DFT results

According to PBEsol, MnFe2Pt3Ni6 (Pmm2) (+2.4% biaxial strain in the (100) plane) has an electronic density of states near the Fermi level (within about 0.4 eV) of 0.799 states/eV per atom, a degree of spin polarisation around EF of -36.23 %, a largest local spin magnetic moment μ_spin of 3.418 μB, an energy difference ΔE with respect to the unstrained lattice of 11.01 meV/atom and a mean in-plane stress σ∥ (positive = tensile) of 6.063 GPa. At the PBE+D3(BJ) level, W2MoReS8 (Imm2) (-3.6% uniaxial strain along [100]) shows an electronic density of states near the Fermi level (within about 0.4 eV) of 0.204 states/eV per atom, an energy difference ΔE with respect to the unstrained lattice of 15.31 meV/atom and a tension-positive uniaxial stress of -8.401 GPa. At the LDA level, the copper oxide CuO (Cmce) shows an electronic density of states near the Fermi level (within about 0.4 eV) of 0.765 states/eV per atom. According to PBE, the iron scandium indium sulfide Fe2ScIn3S8 (R-3m) has an electronic density of states near the Fermi level (within about 0.4 eV) of 0.387 states/eV per atom, a degree of spin polarisation around EF of -97.57 % and a largest local spin magnetic moment μ_spin of 3.267 μB. According to PBEsol, zeta phase FeZn13 has an electronic density of states near the Fermi level (within about 0.4 eV) of 0.296 states/eV per atom. At the rev-vdW-DF2 level, MoReS3Se (Pmm2) (uniaxial [010] strain of +1.6%, laterally clamped) shows an electronic density of states near the Fermi level (within about 0.4 eV) of 0.439 states/eV per atom, an energy difference ΔE with respect to the unstrained lattice of 0.576 meV/atom and a tension-positive uniaxial stress of 0.787 GPa. According to revPBE, the cesium thallium bromide CsTlBr3 (Fm-3m) (in the unit cell of CsTlCl3) (remark: doubtful) has an electronic density of states near the Fermi level (within about 0.4 eV) of 0.170 states/eV per atom. According to PBE, Mn3PtCu2Al6 (P2/m) (at 4.5 GPa) has an electronic density of states near the Fermi level (within about 0.4 eV) of 0.445 states/eV per atom, a degree of spin polarisation around EF of -20.97 % and a largest local spin magnetic moment μ_spin of 2.102 μB. According to LDA, the zirconium tin molybdenum selenide Zr2SnMoSe8 (P2/m) has an electronic density of states near the Fermi level (within about 0.4 eV) of 0.412 states/eV per atom. According to LDA, the niobium tungsten oxide Nb3WO8 (C2/m) (under biaxial strain of -2.25% in the (001) plane) has an electronic density of states near the Fermi level (within about 0.4 eV) of 0.424 states/eV per atom. According to PBE, the scandium platinum silicide Sc2Pt3Si2 (Pbam) (under biaxial strain of +2.25% in the (010) plane) has an electronic density of states near the Fermi level (within about 0.4 eV) of 0.281 states/eV per atom, an energy difference ΔE with respect to the unstrained lattice of 14.72 meV/atom and a mean in-plane stress σ∥ (positive = tensile) of 6.088 GPa. According to rSCAN, GaB12C2 (R-3m) has an electronic density of states near the Fermi level (within about 0.4 eV) of 0.123 states/eV per atom. At the PBE level, CGe8Si7 (Cm) (-0.8% uniaxial deformation along [001]) shows an electronic density of states near the Fermi level (within about 0.4 eV) of 0.075 states/eV per atom. According to PBEsol, TiTa3Co8 intermetallic (P-4m2) has an electronic density of states near the Fermi level (within about 0.4 eV) of 1.395 states/eV per atom, a degree of spin polarisation around EF of -11.05 % and a largest local spin magnetic moment μ_spin of 0.342 μB. At the PBE level, AuAg9In2 intermetallic (Cmmm) (3 GPa) shows an electronic density of states near the Fermi level (within about 0.4 eV) of 0.292 states/eV per atom. At the PBEsol level, MoTiSe3Te (P21/m) shows an electronic density of states near the Fermi level (within about 0.4 eV) of 0.346 states/eV per atom. At the optB88-vdW level, Ge2SbV (P3m1) (4 GPa) shows an electronic density of states near the Fermi level (within about 0.4 eV) of 0.666 states/eV per atom. At the PBE level, Co2GeSi (P21) shows an electronic density of states near the Fermi level (within about 0.4 eV) of 0.449 states/eV per atom. At the PBE level, CrFeNi2 intermetallic (Pmmm) (under biaxial strain of -0.8% in the (001) plane) shows an electronic density of states near the Fermi level (within about 0.4 eV) of 1.061 states/eV per atom, a largest local spin magnetic moment μ_spin of 2.510 μB, an energy difference ΔE with respect to the unstrained lattice of 2.125 meV/atom and a mean in-plane stress σ∥ (positive = tensile) of -3.328 GPa. At the PBE level, the cadmium vanadium oxide Cd2VO4 (Fmmm) (in the unit cell of Cd2MnO4) (remark: doubtful) shows an electronic density of states near the Fermi level (within about 0.4 eV) of 0.395 states/eV per atom. At the PBEsol level, the tantalum tungsten carbide Ta2WC3 (Cmcm) shows an electronic density of states near the Fermi level (within about 0.4 eV) of 0.383 states/eV per atom, a Voigt–Reuss–Hill shear modulus of 233.0 GPa and a polycrystalline Young's modulus (Hill) of 574.9 GPa. According to PBEsol, SiGe5Sb8 (Pm) has an electronic density of states near the Fermi level (within about 0.4 eV) of 0.373 states/eV per atom. According to PBE+SOC, C2SiTa (P3m1) (under biaxial strain of +3% in the (0001) plane) has an electronic density of states near the Fermi level (within about 0.4 eV) of 0.279 states/eV per atom. According to LDA, the molybdenum cobalt nickel silicide Mo2CoNiSi8 (P2/m) (12 GPa) has an electronic density of states near the Fermi level (within about 0.4 eV) of 0.306 states/eV per atom.